Calculated properties

We ran r2SCAN+rVV10 with HSE06 band edges on SiH/InSe bilayer (remark: this method failed a lab check: barrier for holes) and found that its E$_{v}$(bottom layer) - E$_{v}$(top layer) is -0.926 eV. When the Sb(01$\bar{1}$2)/single-layer GeS junction is calculated with r2SCAN+rVV10 with HSE06 band edges (remark: this method failed a lab check: a barrier's change between two contacts, against spectra), the Φ$_{Bn}$ is 1.03 eV and the Φ$_{Bp}$ is 1.37 eV. When the monoclinic LaVO$_{4}$(010)/rock-salt LuN(100) heterojunction is calculated with r2SCAN+rVV10 with HSE06 band edges, the E$_{v}$(film) - E$_{v}$(substrate) is -3.22 eV and the E$_{c}$(film) - E$_{c}$(substrate) is 0.837 eV. We ran HSE06 with r2SCAN's spin-orbit shift on SiH/Sb$_{2}$Te$_{3}$ bilayer and found that its computed band gap of the bottom layer is 0.718 eV and its computed band gap of the top layer is 2.91 eV. When the (010) surface of Mn5Co6Ga in Cmmm is calculated with r2SCAN, the surface energy is 2.18 J/m2. We ran r2SCAN+rVV10 on monoclinic NbSb$_{2}$(001) on SiC(111)B (F$\bar{4}$3m), lattice match 2 and found that its shortest distance across the interface is 2.16 angstrom and its potential step due to the interface dipole is -2.23 eV. When Heusler Co$_{2}$FeSi(100) on L12 CuAu$_{3}$(100), lattice match 2 is calculated with r2SCAN+rVV10, the interfacial work of separation is 4.24 J/m2, the shortest distance across the interface is 2.60 angstrom and the contact potential difference Φ(film) − Φ(substrate) is -0.715 eV. We ran r2SCAN+rVV10 on Fm-3m Pt(100) on Pm-3m TlCl(100) and found that its shortest distance across the interface is 2.77 angstrom and its potential step due to the interface dipole is 1.90 eV. When the cubic Mg$_{2}$Ge(110)/chalcopyrite ZnSnSb$_{2}$(110) heterojunction is calculated with r2SCAN+rVV10 with HSE06 band edges, the E$_{v}$(film) - E$_{v}$(substrate) is -0.0913 eV and the E$_{c}$(film) - E$_{c}$(substrate) is -0.0322 eV. When hexagonal TaB$_{2}$(0001) on α-Li$_{3}$N(10$\bar{1}$0) is calculated with r2SCAN+rVV10 (remark: this method failed a lab check: work of separation), the interfacial work of separation is 2.22 J/m2. We ran r2SCAN+rVV10 on R-3m RbYS2(11-20) on Pm-3m SrTiO3(100) and found that its interfacial work of separation is 0.953 J/m2, its shortest distance across the interface is 2.25 angstrom and its potential step due to the interface dipole is -0.403 eV. When SnSb$_{2}$Te$_{4}$/SnSe$_{2}$ bilayer is calculated with r2SCAN+rVV10 with HSE06 band edges (remark: unreliable, as it has next to no gap; this method failed a lab check: barrier for holes), the E$_{v}$(bottom layer) - E$_{v}$(top layer) is -1.33 eV. When the palmierite-type Ba$_{3}$P$_{2}$O$_{8}$(0001)/cubic Ge(100) heterojunction is calculated with r2SCAN+rVV10 with HSE06 band edges, the E$_{v}$(film) - E$_{v}$(substrate) is -2.90 eV and the E$_{c}$(film) - E$_{c}$(substrate) is 3.49 eV. When tetragonal Ta$_{2}$Ni(110) on rhombohedral GeTe(11$\bar{2}$0) is calculated with r2SCAN+rVV10 (remark: this method failed a lab check: work of separation), the interfacial work of separation is 3.07 J/m2. We ran r2SCAN+rVV10 on fcc Pd(100) on rhombohedral Ga$_{3}$PO$_{7}$(11$\bar{2}$0) (remark: this method failed a lab check: work of separation) and found that its interfacial work of separation is 1.78 J/m2. When P42/nmc HfO2(001) on I-42d SiO2(110) is calculated with r2SCAN+rVV10 with HSE06 band edges, the E$_{v}$(film) - E$_{v}$(substrate) is 0.886 eV and the E$_{c}$(film) - E$_{c}$(substrate) is -0.637 eV. When cubic Ir(100) on hexagonal GaN(11$\bar{2}$0) is calculated with r2SCAN+rVV10 (remark: this method failed a lab check: work of separation), the interfacial work of separation is 3.19 J/m2. When LiCl(110) with a Re(0001) overlayer is calculated with r2SCAN+rVV10 (remark: this method failed a lab check: a work of adhesion's change between two substrates), the interfacial work of separation is 0.640 J/m2, the adhesion work (no more than twice the surface energy of the metal) is 0.644 J/m2 and the contact angle is 143 deg. We ran r2SCAN+rVV10 with HSE06 band edges on a rhombohedral LaCuO$_{3}$(10$\bar{1}$4)/γ-Sr$_{2}$GeSe$_{4}$(100) stack, lattice match 2 (remark: this method failed a lab check: a barrier's change between two metals on one substrate) and found that its Φ$_{Bn}$ is 1.99 eV and its Φ$_{Bp}$ is 0.646 eV. We ran r2SCAN+rVV10 on c-BN(110) on TiO$_{2}$(110) (P4$_{2}$/mnm) and found that its interfacial work of separation is 0.383 J/m2, its shortest distance across the interface is 1.49 angstrom and its potential step due to the interface dipole is 0.760 eV. When the trigonal MgBr$_{2}$(0001)/rhombohedral RbLaSe$_{2}$(10$\bar{1}$4) heterojunction, lattice match 2 is calculated with r2SCAN+rVV10 with HSE06 band edges, the E$_{v}$(film) - E$_{v}$(substrate) is -3.06 eV and the E$_{c}$(film) - E$_{c}$(substrate) is -0.467 eV. We ran r2SCAN+rVV10 on cubic ZnS(110) on orthorhombic Si$_{2}$N$_{2}$O(110) and found that its interfacial work of separation is 0.764 J/m2, its shortest distance across the interface is 1.95 angstrom and its potential step due to the interface dipole is -0.782 eV. We ran r2SCAN+rVV10 with HSE06 band edges on Immm CsS(101) on Pna21 CdP2(100), fit 2 and found that its E$_{v}$(film) - E$_{v}$(substrate) is -1.15 eV and its E$_{c}$(film) - E$_{c}$(substrate) is -0.564 eV. When a TiSi/GaAs(110) Schottky junction is calculated with r2SCAN, the interfacial energy per unit area (γ$_{int}$) is 1.16 J/m2. We ran r2SCAN+rVV10 on tetragonal CuBSe$_{2}$(103) on hexagonal AlN(10$\bar{1}$0) and found that its interfacial work of separation is 1.26 J/m2, its shortest distance across the interface is 1.91 angstrom and its potential step due to the interface dipole is 0.321 eV. When the hexagonal CdSe(0001)A/hexagonal MoS$_{2}$(0001) heterojunction, lattice match 2 is calculated with r2SCAN+rVV10 with HSE06 band edges, the E$_{v}$(film) - E$_{v}$(substrate) is -0.621 eV and the E$_{c}$(film) - E$_{c}$(substrate) is -0.610 eV. We ran r2SCAN+rVV10 with HSE06 band edges on a tetragonal WB(001)/cubic InSb(110) stack (remark: this method failed a lab check: a barrier's change between two metals on one substrate) and found that its Φ$_{Bn}$ is 0.0776 eV and its Φ$_{Bp}$ is 0.0112 eV. We ran r2SCAN+rVV10 with HSE06 band edges on the rock-salt NaH(100)/cubic InSb(100) heterojunction, lattice match 2 and found that its E$_{v}$(film) - E$_{v}$(substrate) is -2.14 eV and its E$_{c}$(film) - E$_{c}$(substrate) is 2.66 eV. When LaScO$_{3}$(001) with a Ga(010) overlayer is calculated with r2SCAN+rVV10 with HSE06 band edges, the Φ$_{Bn}$ is 2.09 eV. We ran r2SCAN+rVV10 on Pnma Cr3C2(001) on Fm-3m La(110) and found that its interfacial work of separation is 3.16 J/m2, its shortest distance across the interface is 2.60 angstrom and its contact potential difference Φ(film) − Φ(substrate) is 1.94 eV. When a cubic LuS(100)/monoclinic Ga$_{2}$Se$_{3}$(010) stack is calculated with r2SCAN+rVV10 with HSE06 band edges (remark: this method failed a lab check: a barrier's change between two metals on one substrate), the Φ$_{Bn}$ is 0.332 eV and the Φ$_{Bp}$ is 1.72 eV. When orthorhombic PbO(100) on TiO$_{2}$(101) (P4$_{2}$/mnm) is calculated with r2SCAN+rVV10, the interfacial work of separation is 0.370 J/m2, the shortest distance across the interface is 3.12 angstrom and the potential step due to the interface dipole is -0.0286 eV.